{"compound": "pristine Cu(110)", "system": "ordered monolayer of the carboxylic acid C11H5F17O2 (R-COOH → RCOO* + ½ H2, R = 1H,1H,2H,2H-perfluorodecyl), coverage 3.19 molecules nm⁻², 2 per surface cell", "method": "rev-vdW-DF2", "remark": "not checked against measurements; a thicker slab binds a little more weakly", "energy change per molecule on reaction of the gas with the uncoated surface (negative if energy is released) [eV]": -1.67, "SAM formation energy per area vs the unfunctionalized surface and gas-phase precursor (favorable when negative) [eV/nm²]": -5.3}
{"compound": "unfunctionalized MgO(100)", "system": "ordered monolayer of the phosphonic acid C12H27O3P (R-PO(OH)2 → RPO3H* + H*, R = dodecyl, H* on a surface anion), coverage 3.79 molecules nm⁻², 1 per surface cell", "method": "BEEF-vdW on rev-vdW-DF2 geometries", "remark": "not checked against measurements", "energy change per molecule on reaction of the gas with the uncoated surface (negative if energy is released) [eV]": -2.53}
{"compound": "unfunctionalized RuO₂(110)", "system": "ordered monolayer of the carboxylic acid C13H26O2 (R-COOH → RCOO* + H*, R = dodecyl, H* on a surface anion), coverage 3.4 molecules nm⁻², 2 per surface cell", "method": "r²SCAN+rVV10 on rev-vdW-DF2 geometries", "remark": "not checked against measurements; r2SCAN+rVV10's magnetism here may be an artefact; without spin, though the layer may be magnetic", "energy change per molecule on reaction of the gas with the uncoated surface (negative if energy is released) [eV]": -3.46}
{"compound": "clean rutile TiO₂(110)", "system": "ordered monolayer of the carboxylic acid C7HF5O2 (R-COOH → RCOO* + H*, R = pentafluorophenyl, H* on a surface anion), coverage 2.09 molecules nm⁻², 2 per surface cell", "method": "rev-vdW-DF2", "remark": "not checked against measurements; sensitive to the slab's thickness", "energy change per molecule on reaction of the gas with the uncoated surface (negative if energy is released) [eV]": -2.11, "SAM formation energy per area vs the unfunctionalized surface and gas-phase precursor (favorable when negative) [eV/nm²]": -4.4}
{"compound": "surface-hydroxylated alpha-Al₂O₃(0001) with bridged OH groups at an areal density of 15.3 nm⁻²", "system": "ordered monolayer of the aminosilane C10H16F9NSi (O-H* + R-SiMe2(NMe2) → O-SiMe2R* + HNMe2, R = 1H,1H,2H,2H-perfluorohexyl), coverage 3.41 molecules nm⁻², 2 per surface cell", "method": "optB88-vdW on rev-vdW-DF2 geometries", "remark": "not checked against measurements", "energy change per molecule on reaction of the gas with the uncoated surface (negative if energy is released) [eV]": 0.21}
{"compound": "bare CoSi2(111), ending in a Si-Co-Si trilayer", "system": "ordered monolayer of the phosphonic acid C4H11O3P (R-PO(OH)2 → RPO3H* + ½ H2, R = butyl), coverage 3.28 molecules nm⁻², 2 per surface cell", "method": "BEEF-vdW on rev-vdW-DF2 geometries", "remark": "not checked against measurements; a proton has passed between the heads, so the equation gives their average form; includes a rearrangement of the surface", "energy change per molecule on reaction of the gas with the uncoated surface (negative if energy is released) [eV]": -1.90}
{"compound": "unfunctionalized RuAl(110)", "system": "ordered monolayer of the amine C18H39N (R-NH2 → RNH2*, R = octadecyl), coverage 3.19 molecules nm⁻², 2 per surface cell", "method": "optB88-vdW on rev-vdW-DF2 geometries", "remark": "not checked against measurements; r2SCAN+rVV10's magnetism here may be an artefact", "energy change per molecule on reaction of the gas with the uncoated surface (negative if energy is released) [eV]": -3.20}
{"compound": "pristine Ag(111)", "system": "ordered monolayer of the carboxylic acid C12H25NO2 (R-COOH → RCOO* + ½ H2, R = 11-aminoundecyl), coverage 3.97 molecules nm⁻², 2 per surface cell", "method": "rev-vdW-DF2", "remark": "not checked against measurements", "energy change per molecule on reaction of the gas with the uncoated surface (negative if energy is released) [eV]": -1.23, "SAM formation energy per area vs the unfunctionalized surface and gas-phase precursor (favorable when negative) [eV/nm²]": -4.9, "work function Φ of the uncoated substrate [eV]": 4.78}
{"compound": "bare Ni(111)", "system": "ordered monolayer of the phosphonic acid C18H39O3P (R-PO(OH)2 → RPO3* + H2, R = octadecyl), 3.21 molecules per nm², 1 per cell", "method": "optB88-vdW on rev-vdW-DF2 geometries", "remark": "not checked against measurements", "energy change per molecule on reaction of the gas with the uncoated surface (negative if energy is released) [eV]": -2.91}
{"compound": "pristine Ta(110)", "system": "ordered monolayer of the carboxylic acid C7HF5O2 (R-COOH → RCOO* + ½ H2, R = pentafluorophenyl), coverage 3.72 molecules nm⁻², 2 per surface cell", "method": "rev-vdW-DF2", "remark": "not checked against measurements; a carboxylate has bent over, and binds through its carbon too", "energy change per molecule on reaction of the gas with the uncoated surface (negative if energy is released) [eV]": -3.79, "SAM formation energy per area vs the unfunctionalized surface and gas-phase precursor (favorable when negative) [eV/nm²]": -14.1}
{"compound": "pristine Al(111)", "system": "ordered monolayer of the alkyne C14H26 (R-C≡CH → RCC* + ½ H2, R = dodecyl), coverage 4.15 molecules nm⁻², 2 per surface cell", "method": "optB88-vdW on rev-vdW-DF2 geometries", "remark": "not checked against measurements; a thicker slab binds a little more weakly", "energy change per molecule on reaction of the gas with the uncoated surface (negative if energy is released) [eV]": -1.89}
{"compound": "bare tetragonal SrTiO3(001), SrO-ended", "system": "ordered monolayer of the sulfonic acid C12H26O3S (R-SO3H → RSO3* + H*, R = dodecyl, H* on a surface anion), 2.2 molecules per nm², 2 per cell", "method": "BEEF-vdW on rev-vdW-DF2 geometries", "remark": "not checked against measurements", "energy change per molecule on reaction of the gas with the uncoated surface (negative if energy is released) [eV]": -3.65}
{"compound": "bare TiN(100)", "system": "ordered monolayer of the phosphonic acid C12H24F3O3P (R-PO(OH)2 → RPO3H* + ½ H2, R = 12,12,12-trifluorododecyl), 3.74 molecules per nm², 1 per cell", "method": "optB88-vdW on rev-vdW-DF2 geometries", "remark": "not checked against measurements", "energy change per molecule on reaction of the gas with the uncoated surface (negative if energy is released) [eV]": -4.58}
{"compound": "bare AlN(10-10)", "system": "ordered monolayer of the carboxylic acid C9H18O2 (R-COOH → RCOO* + H*, R = octyl, H* on a surface anion), 2.59 molecules per nm², 2 per cell", "method": "optB88-vdW on rev-vdW-DF2 geometries", "remark": "not checked against measurements", "energy change per molecule on reaction of the gas with the uncoated surface (negative if energy is released) [eV]": -5.42}
{"compound": "clean (001) surface of monoclinic ZrO₂", "system": "ordered monolayer of the sulfonic acid C10H5F17O3S (R-SO3H → RSO3* + H*, R = 1H,1H,2H,2H-perfluorodecyl, H* on a surface anion), coverage 1.86 molecules nm⁻², 1 per surface cell", "method": "rev-vdW-DF2", "remark": "not checked against measurements; the surface may rebuild to a lower form; includes a rearrangement of the surface", "energy change per molecule on reaction of the gas with the uncoated surface (negative if energy is released) [eV]": -3.53, "SAM formation energy per area vs the unfunctionalized surface and gas-phase precursor (favorable when negative) [eV/nm²]": -6.6}
{"compound": "unfunctionalized NiAl(110)", "system": "ordered monolayer of the carboxylic acid C3H6O2 (R-COOH → RCOO* + ½ H2, R = ethyl), coverage 4.33 molecules nm⁻², 1 per surface cell", "method": "r²SCAN+rVV10 on rev-vdW-DF2 geometries", "remark": "not checked against measurements", "energy change per molecule on reaction of the gas with the uncoated surface (negative if energy is released) [eV]": -1.61, "work function Φ of the uncoated substrate [eV]": 4.90}
{"compound": "clean β-Ga₂O₃(010)", "system": "ordered monolayer of the amine C12H27N (R-NH2 → RNH2*, R = dodecyl), coverage 2.91 molecules nm⁻², 2 per surface cell", "method": "rev-vdW-DF2", "remark": "not checked against measurements; the uncoated surface has a lower, rebuilt form; includes a rearrangement of the surface", "energy change per molecule on reaction of the gas with the uncoated surface (negative if energy is released) [eV]": -2.59, "SAM formation energy per area vs the unfunctionalized surface and gas-phase precursor (favorable when negative) [eV/nm²]": -7.5}
{"compound": "pristine Mo(110)", "system": "ordered monolayer of the alcohol C10H5F17O (R-OH → RO* + ½ H2, R = 1H,1H,2H,2H-perfluorodecyl), coverage 2.38 molecules nm⁻², 1 per surface cell", "method": "r²SCAN+rVV10 on rev-vdW-DF2 geometries", "remark": "not checked against measurements", "energy change per molecule on reaction of the gas with the uncoated surface (negative if energy is released) [eV]": -2.61, "work function Φ of the uncoated substrate [eV]": 4.76}
{"compound": "uncoated hexagonal La₂O₃ (0001)", "system": "ordered monolayer of the sulfonic acid C10H5F17O3S (R-SO3H → RSO3* + H*, R = 1H,1H,2H,2H-perfluorodecyl, H* on a surface anion), coverage 2.49 molecules nm⁻², 1 per surface cell", "method": "BEEF-vdW on rev-vdW-DF2 geometries", "remark": "not checked against measurements; includes a rearrangement of the surface", "energy change per molecule on reaction of the gas with the uncoated surface (negative if energy is released) [eV]": -3.18}
{"compound": "bare Pt(111)", "system": "ordered monolayer of C6H6O (R-OH → RO* + ½ H2, R = phenyl), 3.75 molecules per nm², 1 per cell", "method": "r²SCAN+rVV10 on rev-vdW-DF2 geometries", "remark": "not checked against measurements", "energy change per molecule on reaction of the gas with the uncoated surface (negative if energy is released) [eV]": -0.49, "work function Φ of the uncoated substrate [eV]": 5.85}
{"compound": "clean β-Mo₂N(001)", "system": "ordered monolayer of the carboxylic acid C19H38O2 (R-COOH → RCOO* + ½ H2, R = octadecyl), coverage 3.69 molecules nm⁻², 2 per surface cell", "method": "rev-vdW-DF2", "remark": "not checked against measurements; r2SCAN+rVV10's magnetism here may be an artefact; the uncoated surface has a lower, rebuilt form", "energy change per molecule on reaction of the gas with the uncoated surface (negative if energy is released) [eV]": -3.78, "SAM formation energy per area vs the unfunctionalized surface and gas-phase precursor (favorable when negative) [eV/nm²]": -13.9}
{"compound": "bare Re(0001)", "system": "ordered monolayer of the amine C12H27N (R-NH2 → RNH2*, R = dodecyl), 4.36 molecules per nm², 2 per cell", "method": "optB88-vdW on rev-vdW-DF2 geometries", "remark": "not checked against measurements", "energy change per molecule on reaction of the gas with the uncoated surface (negative if energy is released) [eV]": -2.30}
{"compound": "H-capped diamond(111), each top C atom bonded to exactly one H", "system": "ordered monolayer of the alkene C14H28 (C-H* + R-CH=CH2 → C-CH2CH2R*, R = dodecyl), coverage 4.56 molecules nm⁻², 1 per surface cell", "method": "optB88-vdW on rev-vdW-DF2 geometries", "remark": "not checked against measurements", "energy change per molecule on reaction of the gas with the uncoated surface (negative if energy is released) [eV]": -1.74}
{"compound": "pristine Rh(111)", "system": "ordered monolayer of the thiol C7H8S (R-SH → RS* + ½ H2, R = benzyl), coverage 4.6 molecules nm⁻², 2 per surface cell", "method": "rev-vdW-DF2", "remark": "not checked against measurements", "energy change per molecule on reaction of the gas with the uncoated surface (negative if energy is released) [eV]": -2.20, "SAM formation energy per area vs the unfunctionalized surface and gas-phase precursor (favorable when negative) [eV/nm²]": -10.1, "work function Φ of the uncoated substrate [eV]": 5.46}